At the mBJ level, SnLi2GeSeS3 (space group Cm) shows a harmonic mean of the directional hole effective masses of 0.662 m₀.